Calculated properties

beta-Ga2O3 (C2/m, no. 12) was studied in HSE06@PBE, where its calculated bandgap energy equals 3.7 eV. In the lab, it shows a band gap of 4.9 eV (bulk).